First-principles data

[r2SCAN] amorphous multicomponent oxide with In, Ga and Zn cations in a mole ratio of 1:3:2, O atom (bonded to 2 In and 1 Ga; 3.48 Å from the defect) at interstitial H (charge -1; as a hydroxyl; nearest metals Zn at 2.2 Å, Ga at 2.5 Å, Ga at 2.7 Å, In at 2.8 Å and Ga at 3.0 Å) (remark: not checked against measurements; a learned potential made the glass; it may ionize in a larger cell; metals trap two of the electrons, and in HSE06 such forms are almost never as stable as charge +1; includes a lasting rearrangement of the glass; without the cell's charged background, about 0.2 eV higher per unit of positive charge; with the core hole its sign may differ): initial-state O 1s binding-energy shift (relative to its element's mean in the defect-free film) = -0.99 eV, initial-state O 1s binding-energy shift (relative to the same atom without the defect) = -0.46 eV
[r2SCAN] amorphous In-Ga-Zn oxide (In:Ga:Zn = 1:1:4), O atom (bonded to 2 In and 2 Zn; 3.00 Å from the defect) at an O vacancy (charge 0; the missing O was bonded to 4 Zn; nearest metals Zn at 1.7 Å, Zn at 1.8 Å, Zn at 2.0 Å, Zn at 2.1 Å and Zn at 2.8 Å) (remark: not checked against measurements; a learned potential made the glass; with the core hole its sign may differ): initial-state O 1s binding-energy shift (relative to its element's mean in the defect-free film) = 0.39 eV, initial-state O 1s binding-energy shift (relative to the same atom without the defect) = -0.06 eV
[r2SCAN] glassy InGaZnO4, O atom (bonded to 1 In and 2 Ga; 2.70 Å from the defect) at interstitial H (charge -1; as H on metal; nearest metals Ga at 1.8 Å, In at 1.9 Å, Ga at 2.7 Å, Zn at 3.0 Å and In at 3.1 Å) (remark: not checked against measurements; a learned potential made the glass; usually not the lowest form at this charge; without the cell's charged background, about 0.2 eV higher per unit of positive charge; with the core hole its sign may differ): initial-state O 1s binding-energy shift (relative to its element's mean in the defect-free film) = -0.21 eV, initial-state O 1s binding-energy shift (relative to the same atom without the defect) = -0.21 eV
[r2SCAN] amorphous InGaO_x (In/Ga = 3/1), O atom (bonded to 1 In and 2 Ga; 2.69 Å from the defect) at an O vacancy holding one H (charge +1; as H on metal; the missing O was bonded to 3 In and 1 Ga; nearest metals In at 2.0 Å, In at 2.2 Å, In at 2.3 Å, Ga at 2.9 Å and In at 3.7 Å) (remark: not checked against measurements; a learned potential made the glass; without the cell's charged background, about 0.2 eV higher per unit of positive charge; with the core hole its sign may differ): initial-state O 1s binding-energy shift (relative to its element's mean in the defect-free film) = -0.17 eV, initial-state O 1s binding-energy shift (relative to the same atom without the defect) = -0.04 eV
[r2SCAN] amorphous In2O3, O atom (bonded to 3 In; to 4 In without the defect; 3.10 Å from the defect) at an O vacancy (charge 0; the missing O was bonded to 4 In; nearest metals In at 1.8 Å, In at 2.2 Å, In at 2.9 Å, In at 3.0 Å and In at 3.1 Å) (remark: not checked against measurements; a learned potential made the glass; it may ionize in a larger cell; includes a lasting rearrangement of the glass; with the core hole its sign may differ): initial-state O 1s binding-energy shift (relative to its element's mean in the defect-free film) = 0.17 eV, initial-state O 1s binding-energy shift (relative to the same atom without the defect) = -0.33 eV
[r2SCAN] amorphous In-Ga-Zn oxide (In:Ga:Zn = 2:1:1), O atom (bonded to 2 In and 1 Zn; to 3 In and 1 Zn without the defect; 2.18 Å from the defect) at interstitial H (charge +1; as a hydroxyl; nearest metals Zn at 2.5 Å, In at 2.7 Å, In at 2.8 Å, In at 3.2 Å and In at 3.2 Å) (remark: not checked against measurements; a learned potential made the glass; without the cell's charged background, about 0.2 eV higher per unit of positive charge; with the core hole its sign may differ): initial-state O 1s binding-energy shift (relative to its element's mean in the defect-free film) = -0.55 eV, initial-state O 1s binding-energy shift (relative to the same atom without the defect) = -0.09 eV
[r2SCAN] amorphous multicomponent oxide with In, Ga and Zn cations in a mole ratio of 3:1:2, O atom (bonded to 4 In; 2.96 Å from the defect) at an O vacancy holding one H (charge -1; as H on metal; the missing O was bonded to 3 In and 1 Zn; nearest metals In at 1.7 Å, In at 2.1 Å, In at 2.5 Å, In at 2.7 Å and Zn at 3.7 Å) (remark: not checked against measurements; a learned potential made the glass; it may ionize in a larger cell; metals trap two of the electrons, and in HSE06 such forms are almost never as stable as charge +1; without the cell's charged background, about 0.2 eV higher per unit of positive charge; with the core hole its sign may differ): initial-state O 1s binding-energy shift (relative to its element's mean in the defect-free film) = -0.14 eV, initial-state O 1s binding-energy shift (relative to the same atom without the defect) = 0.10 eV
[r2SCAN] amorphous multicomponent oxide with In, Ga and Zn cations in a mole ratio of 3:1:1, O atom (bonded to 1 Ga and 2 Zn; 2.73 Å from the defect) at an O vacancy holding one H (charge +1; as H on metal; the missing O was bonded to 1 In and 3 Zn; nearest metals In at 2.0 Å, Zn at 2.1 Å, Zn at 2.2 Å, Zn at 2.7 Å and Zn at 3.2 Å) (remark: not checked against measurements; a learned potential made the glass; without the cell's charged background, about 0.2 eV higher per unit of positive charge; with the core hole its sign may differ): initial-state O 1s binding-energy shift (relative to its element's mean in the defect-free film) = -0.03 eV, initial-state O 1s binding-energy shift (relative to the same atom without the defect) = 0.19 eV
[r2SCAN] amorphous multicomponent oxide with In, Ga and Zn cations in a mole ratio of 2:1:3, O atom (neighbours Ga at 1.93 Å (which has 4 O), Zn at 1.97 Å (4 O), Ga at 2.01 Å (5 O), Zn at 2.19 Å (5 O)), defect-free, quenched sample 2 (remark: not checked against measurements; a learned potential made the glass): initial-state O 1s binding-energy shift (relative to its element's mean in the defect-free film) = 0.44 eV
[r2SCAN] glassy Ga2O3, O atom (bonded to 3 Ga; 2.89 Å from the defect) at an O vacancy (charge 0; the missing O was bonded to 3 Ga; nearest metals Ga at 1.5 Å, Ga at 1.6 Å, Ga at 2.5 Å, Ga at 3.3 Å and Ga at 3.3 Å) (remark: not checked against measurements; a learned potential made the glass; with the core hole its sign may differ): initial-state O 1s binding-energy shift (relative to its element's mean in the defect-free film) = 0.07 eV, initial-state O 1s binding-energy shift (relative to the same atom without the defect) = 0.06 eV
[r2SCAN] amorphous In-Ga-Zn oxide (In:Ga:Zn = 4:2:3), O atom (bonded to 2 In and 2 Zn; 2.80 Å from the defect) at interstitial H (charge -1; as H on metal; nearest metals Zn at 1.7 Å, Zn at 1.8 Å, In at 2.4 Å, In at 3.2 Å and Ga at 3.2 Å) (remark: not checked against measurements; a learned potential made the glass; usually not the lowest form at this charge; includes a lasting rearrangement of the glass; without the cell's charged background, about 0.2 eV higher per unit of positive charge; with the core hole its sign may differ): initial-state O 1s binding-energy shift (relative to its element's mean in the defect-free film) = 0.50 eV, initial-state O 1s binding-energy shift (relative to the same atom without the defect) = 0.15 eV
[r2SCAN] amorphous InZnO_x (In/Zn = 1/2), O atom (bonded to 1 In and 2 Zn; to 2 In and 2 Zn without the defect; 3.87 Å from the defect) at interstitial H (charge +1; as a hydroxyl; nearest metals Zn at 2.4 Å, Zn at 2.6 Å, Zn at 2.6 Å, In at 2.7 Å and In at 2.8 Å) (remark: not checked against measurements; a learned potential made the glass; without the cell's charged background, about 0.2 eV higher per unit of positive charge; with the core hole its sign may differ): initial-state O 1s binding-energy shift (relative to its element's mean in the defect-free film) = 0.32 eV, initial-state O 1s binding-energy shift (relative to the same atom without the defect) = -0.05 eV
[r2SCAN] amorphous In-Ga-Zn oxide (In:Ga:Zn = 2:2:1), O atom (bonded to 3 In and 1 Zn; 3.77 Å from the defect) at interstitial H (charge -1; as H on metal; nearest metals Ga at 1.8 Å, Zn at 1.9 Å, In at 2.0 Å, Ga at 3.3 Å and Zn at 3.7 Å) (remark: not checked against measurements; a learned potential made the glass; usually not the lowest form at this charge; without the cell's charged background, about 0.2 eV higher per unit of positive charge; with the core hole its sign may differ): initial-state O 1s binding-energy shift (relative to its element's mean in the defect-free film) = 0.26 eV, initial-state O 1s binding-energy shift (relative to the same atom without the defect) = -0.07 eV
[r2SCAN] amorphous multicomponent oxide with In, Ga and Zn cations in a mole ratio of 5:1:3, O atom (bonded to 2 In and 2 Zn; 2.88 Å from the defect) at an O vacancy (charge 0; the missing O was bonded to 3 In and 1 Zn; nearest metals In at 1.7 Å, In at 1.8 Å, In at 2.7 Å, Zn at 2.7 Å and In at 3.6 Å) (remark: not checked against measurements; a learned potential made the glass; with the core hole its sign may differ): initial-state O 1s binding-energy shift (relative to its element's mean in the defect-free film) = 0.22 eV, initial-state O 1s binding-energy shift (relative to the same atom without the defect) = 0.00 eV
[r2SCAN] amorphous Ga-Zn oxide (Ga:Zn = 5:1), O atom (bonded to 3 Ga; 3.68 Å from the defect) at interstitial H (charge -1; as H on metal; nearest metals Ga at 1.5 Å, Ga at 2.0 Å, Ga at 3.2 Å, Zn at 3.3 Å and Ga at 3.6 Å) (remark: not checked against measurements; a learned potential made the glass; usually not the lowest form at this charge; includes a lasting rearrangement of the glass; without the cell's charged background, about 0.2 eV higher per unit of positive charge; with the core hole its sign may differ): initial-state O 1s binding-energy shift (relative to its element's mean in the defect-free film) = 0.30 eV, initial-state O 1s binding-energy shift (relative to the same atom without the defect) = -0.12 eV
[r2SCAN] amorphous In-Ga-Zn oxide (In:Ga:Zn = 1:3:6), O atom (bonded to 2 Ga and 1 Zn; 3.03 Å from the defect) at interstitial H (charge -1; as H on metal; nearest metals Zn at 1.7 Å, In at 1.9 Å, Zn at 2.8 Å, Zn at 2.9 Å and Zn at 3.2 Å) (remark: not checked against measurements; a learned potential made the glass; usually not the lowest form at this charge; without the cell's charged background, about 0.2 eV higher per unit of positive charge; with the core hole its sign may differ): initial-state O 1s binding-energy shift (relative to its element's mean in the defect-free film) = 0.26 eV, initial-state O 1s binding-energy shift (relative to the same atom without the defect) = -0.07 eV
[r2SCAN] amorphous In-Ga oxide (In:Ga = 1:1), O atom (bonded to 3 In and 1 Ga; to 2 In and 1 Ga without the defect; 3.44 Å from the defect) at an O vacancy holding one H (charge -1; as H on metal; the missing O was bonded to 2 In and 1 Ga; nearest metals In at 1.8 Å, In at 2.1 Å, Ga at 2.1 Å, In at 3.7 Å and Ga at 3.7 Å) (remark: not checked against measurements; a learned potential made the glass; metals trap two of the electrons, and in HSE06 such forms are almost never as stable as charge +1; without the cell's charged background, about 0.2 eV higher per unit of positive charge; with the core hole its sign may differ): initial-state O 1s binding-energy shift (relative to its element's mean in the defect-free film) = -0.11 eV, initial-state O 1s binding-energy shift (relative to the same atom without the defect) = 0.18 eV
[r2SCAN] amorphous multicomponent oxide with In, Ga and Zn cations in a mole ratio of 1:2:1, O atom (bonded to 1 In and 2 Ga; 2.77 Å from the defect) at an O vacancy holding one H (charge -1; as H on metal; the missing O was bonded to 1 In and 2 Ga; nearest metals Ga at 1.9 Å, In at 2.5 Å, Ga at 2.7 Å, In at 3.0 Å and In at 3.6 Å) (remark: not checked against measurements; a learned potential made the glass; metals trap two of the electrons, and in HSE06 such forms are almost never as stable as charge +1; includes a lasting rearrangement of the glass; without the cell's charged background, about 0.2 eV higher per unit of positive charge; with the core hole its sign may differ): initial-state O 1s binding-energy shift (relative to its element's mean in the defect-free film) = 0.31 eV, initial-state O 1s binding-energy shift (relative to the same atom without the defect) = -0.05 eV
[r2SCAN] amorphous multicomponent oxide with In, Ga and Zn cations in a mole ratio of 5:1:6, O atom (bonded to 1 In and 2 Zn; 1.61 Å from the defect) at an O vacancy holding two H (charge +2; as one H on metal and a hydroxyl; the missing O was bonded to 2 In and 1 Ga; nearest metals Ga at 1.7 Å, In at 2.1 Å, Zn at 3.2 Å, In at 3.3 Å and Zn at 3.4 Å) (remark: not checked against measurements; a learned potential made the glass; without the cell's charged background, about 0.2 eV higher per unit of positive charge; with the core hole its sign may differ): initial-state O 1s binding-energy shift (relative to its element's mean in the defect-free film) = 0.19 eV, initial-state O 1s binding-energy shift (relative to the same atom without the defect) = 0.33 eV
[r2SCAN] amorphous multicomponent oxide with In, Ga and Zn cations in a mole ratio of 2:1:2, O atom (bonded to 1 In, 1 Ga and 1 Zn; 2.60 Å from the defect) at an O vacancy (charge +2; the missing O was bonded to 1 In and 2 Ga; nearest metals Ga at 2.6 Å, In at 2.7 Å, Ga at 2.8 Å, Zn at 3.3 Å and Ga at 3.3 Å) (remark: not checked against measurements; a learned potential made the glass; without the cell's charged background, about 0.2 eV higher per unit of positive charge; with the core hole its sign may differ): initial-state O 1s binding-energy shift (relative to its element's mean in the defect-free film) = 0.09 eV, initial-state O 1s binding-energy shift (relative to the same atom without the defect) = 0.20 eV
[r2SCAN] amorphous In-Ga-Zn oxide (In:Ga:Zn = 10:1:1), O atom (neighbours In at 2.12 Å (which has 5 O), In at 2.18 Å (6 O), In at 2.26 Å (6 O); 2.78 Å from the defect) at interstitial H (charge -1; as H on metal; nearest metals In at 1.9 Å, In at 2.3 Å, In at 2.9 Å, Ga at 3.1 Å and Ga at 3.4 Å) (remark: not checked against measurements; a learned potential made the glass; usually not the lowest form at this charge; without the cell's charged background, about 0.2 eV higher per unit of positive charge; with the core hole its sign may differ): initial-state O 1s binding-energy shift (relative to its element's mean in the defect-free film) = -0.25 eV, initial-state O 1s binding-energy shift (relative to the same atom without the defect) = -0.25 eV
[r2SCAN] amorphous InGaO_x (In/Ga = 1/2), O atom (bonded to 3 Ga; 2.85 Å from the defect) at an O vacancy (charge 0; the missing O was bonded to 4 Ga; nearest metals Ga at 1.8 Å, Ga at 2.1 Å, Ga at 2.3 Å, Ga at 2.3 Å and Ga at 3.2 Å) (remark: not checked against measurements; a learned potential made the glass; with the core hole its sign may differ): initial-state O 1s binding-energy shift (relative to its element's mean in the defect-free film) = 0.34 eV, initial-state O 1s binding-energy shift (relative to the same atom without the defect) = 0.30 eV